Simulation summary

formula; space group; system; measured; method; remark; result
TiAu3; Pm-3m, cubic; -; -; r2SCAN; -; net magnetic moment 0.50 μB per atom
YLuH2O2S2; Pm, monoclinic; +2.4% biaxial strain in the (001) plane; -; TASK; -; mean electron effective mass 1.41 electron masses
CuV2O6; P-1, triclinic; -2% uniaxial strain along [001]; -; PBEsol; doubtful; mean electron effective mass 3.09 electron masses
UCd2O5; C2/c, monoclinic; -; -; r2SCAN; -; "lowest optical phonon at the zone centre (negative if imaginary) 32.04 cm⁻¹; mean electronic relative permittivity 4.476; long-wavelength refractive index (mean over directions) 2.116"
Cs2K2CdAsP; R-3m; R-3m order with 0% unlike pairs; -; PET-OMAD-S (machine-learned potential); -; energy relative to the R3m order -0.211 meV/atom
ScZr4TiPb4; P4/m; -; -; PET-OMat-S (machine-learned potential); -; formation energy -0.15 eV per atom
MgZnGeSiAs4; I-4, tetragonal; +1.2% uniaxial strain along [110]; -; MS1; -; calculated band gap 1.32 eV
CrPt12Zn3; P4/mmm, tetragonal; -; -; LDA (VWN); -; net magnetic moment 0.13 μB per atom
Nb5Ir4Pd; P4/mmm, tetragonal; +2% uniaxial strain along [001]; -; PBEsol; -; volume 15.7 Å³ per atom
Si2CN4; Aea2; -4.5% biaxial strain in the (010) plane; -; PET-OMat-S (machine-learned potential); -; "energy relative to the unstrained cell 31.79 meV/atom; mean in-plane stress, positive in tension -8.340 GPa"
Ti5Si; Cmmm, orthorhombic; at 5 GPa; -; AM05; -; density of states within about 0.2 eV of the Fermi level 1.219 states/eV per atom
Mg2Hg2S3Se; R3m, rhombohedral; -; -; r2SCAN; -; "onset of strong absorption (10 per μm) 2.494 eV; reflectance at 589 nm 20.03 %; refractive index at 589 nm 2.585; extinction coefficient at 589 nm 0.279; refractive index at 193 nm 2.448; extinction coefficient at 193 nm 1.455"
In2Ga2P3As; Pm, monoclinic; -0.75% biaxial strain in the (001) plane; -; r2SCAN+rVV10; -; mean electron effective mass 0.09 electron masses
Ga2SbAs; Pmn21, orthorhombic; -; -; MACE-MPA-0 (machine-learned potential); doubtful: a label or description may not fit the structure that was computed; energy relative to the Cmmm order 19.04 meV/atom
Hf2Fe2In; P4/mbm, tetragonal; -; -; LDA; doubtful: it includes the strain energy of another functional's geometry; formation energy -0.22 eV per atom
C2N4O4S3; C2/c; at 4.5 GPa; -; LDA; -; mean electron effective mass 1.76 electron masses
MgPt5Pd2; I4/mmm, tetragonal; -; -; PBEsol+DMFT; -; "largest lasting moment of a d shell in the paramagnet 0.042 μB; largest instantaneous moment of a d shell 0.726 μB; mass enhancement of the quasiparticles 1.026"
Sc2Se3; Fddd, orthorhombic; -; -; BEEF-vdW; -; hole mass (harmonic mean over directions) 0.347 m_e
Ca2LuPd7P3; I-4m2; -; -; PBEsol; -; "elastic constant C33 199.0 GPa; elastic constant C44 46.51 GPa; Poisson's ratio (Hill average) 0.342; longitudinal speed of sound in a polycrystal 4.870 km/s; transverse speed of sound in a polycrystal 2.388 km/s; elastic Debye temperature 310.5 K"
rock-salt YSe; Fm-3m, cubic; +1.6% uniaxial strain along [001]; unstrained YSe (Fm-3m): band gap = 0 eV (a metal, no gap); M06-SX; -; calculated band gap 0.00 eV
MgIn2SiN4; I-42m, tetragonal; +1.6% biaxial strain in the (001) plane; -; PBEsol; -; mean electron effective mass 0.18 electron masses
Mo3S2Te4; P3m1; -; -; PET-OMAD-S+D3(BJ) (machine-learned potential); -; volume 21.1 Å³ per atom
MgSiCl6; R-3, rhombohedral; -; -; r2SCAN-L; -; calculated smallest direct gap 3.383 eV
B2 CsBr; -; -1.6% biaxial strain in the (110) plane; -; LDA; -; volume 34.7 Å³ per atom